We ran PBEsol on HSE06 geometries on a B_C-C_i pair in 4H-carborundum (4H polytype, charge 0, spin 1/2, on the quasi-cubic site of C, about Cs symmetry, nucleus: Si with 3 C at 1.86 to 1.87 Å and 1 B at 1.87 Å, 2.88 Å from the atom with the most spin) (remark: this charge is never the stable one; the isotropic part lacks core polarization) and found that its isotropic ²⁹Si hyperfine coupling a is -124 MHz and its axial ²⁹Si hyperfine coupling b (A∥ = a + 2b) is -12.1 MHz.
When an O atom (bonded to 2 Ga and 1 Zn; to 2 Ga and 2 Zn without the defect; 2.29 Å from the defect) at an O vacancy (charge +2; the missing O was bonded to 1 In, 2 Ga and 1 Zn; nearest metals Ga at 2.1 Å, In at 2.2 Å, Ga at 2.3 Å, Zn at 2.4 Å and Ga at 3.6 Å) in InGaZnO4 (amorphous, quench rate = 270 K/ps) is calculated with DFT (r2SCAN) (remark: not checked against measurements; a learned potential made the glass; without the cell's charged background, about 0.2 eV higher per unit of positive charge; with the core hole its sign may differ), the initial-state O 1s binding-energy shift (relative to its element's mean in the defect-free film) is 0.28 eV and the initial-state O 1s binding-energy shift (relative to the same atom without the defect) is 0.63 eV.
When gaseous NbCl2 (name: niobium dichloride) is calculated with binary-encounter-Bethe (BEB) theory on Hartree-Fock orbitals with an ωB97M-V threshold (remark: not checked against measurements; Hartree-Fock's electronic state may differ from DFT's), the total electron-impact ionization cross section at 10 eV is 0.206 Å², the total electron-impact ionization cross section at 12 eV is 0.543 Å², the total electron-impact ionization cross section at 15 eV is 2.01 Å², the total electron-impact ionization cross section at 20 eV is 4.85 Å², the total electron-impact ionization cross section at 30 eV is 8.18 Å² and the total electron-impact ionization cross section at 50 eV is 10.6 Å².
When Co-site vanadium in cobalt disilicide (CoSi2) (space group Fm-3m) is calculated with DFT-PBEsol (remark: not checked against measurements), the formation energy relative to that of V's most stable site (extreme Co-rich limit, where a native defect costs no energy) is 2.78 eV, the formation energy relative to that of V's most stable site (extreme Si-rich limit, where a native defect costs no energy) is 1.92 eV and the formation energy relative to that of V's most stable site (chemical potentials midway between their two extremes) is 2.35 eV.
When ZrTiTe4 (space group P2/m) (r2SCAN structure, axes b < c < a) is calculated with DFT-PBEsol (remark: without dispersion, so weakly bound layers or chains may lie too far apart), the mean Fermi velocity is 4.22 ×10⁵ m/s.
We ran r2SCAN+rVV10//rev-vdW-DF2 on CH2CHC adsorbed on C54-TiSi2(111) with Si termination (remark: the same calculation in rev-vdW-DF2 missed its lab check) and found that its formation energy (against CH4(g) and H2(g)) is 3.76 eV.
When Si at the coincidence interface of Ir(111) with two sheets of graphene (substituting on the most open Ir site, one solute atom per 0.83 nm², matched at 13:16 surface cells, rotated by 13.9°, graphene strained by -0.5% and -0.5%) is calculated with r2SCAN+rVV10 (remark: not checked against measurements; an idealized interface, with no sites tried inside the graphene), the segregation energy from a substitutional site in bulk Ir (negative if bound) is -0.88 eV.
We ran r2SCAN-D4//ωB97X-D3(BJ) on the gas-phase dissociation SnHMe → SnH + CH3 (remark: not checked against measurements) and found that its bond dissociation energy at 0 K is 2.11 eV.
When 1-octanethiol adsorbed on a-Al2O3 with a surface OH coverage of 7.2 per nm² (2.22 nm² cell) is calculated with ωB97M-V//r2SCAN+rVV10 (remark: not checked against measurements; one patch of a glass that a learned potential made; the slab has a lower form), the molecular adsorption energy (negative if bound) is -1.38 eV.
We ran hybrid DFT (HSE06) on V_O with added H near the a-Al2O3/a-InGaZnO4 interface (1.4 Å into the amorphous Al2O3 from interface 2) (remark: one site in one model) and found that its net spin moment (charge state +1) is 0.00 μB, its length of the H atom's shortest bond, to Al (charge state +1) is 1.668 Å and its intrinsic atomic orbital (IAO) charge of the H atom (charge state +1) is -0.27 e.
When the gas-phase reaction [Mg(NEt2)2]2 → 2 Mg(NEt2)2 is calculated with ωB97M(2)//PBE0-D3(BJ) (remark: not checked against measurements), the dissociation enthalpy at 298 K is 229.2 kJ/mol.
We ran ωB97M-V//ωB97X-D3(BJ) on the gas-phase reaction MoH2Cp2 + Si(O)(OSiH3)2 → MoH(OSiH(OSiH3)2)Cp2 (second reactant: a molecular model of a silanone, which is an Si=O; surface modeled: silica) (remark: not checked against measurements) and found that its activation enthalpy at 298 K (from separated reactants, singlet path) is -31.0 kJ/mol.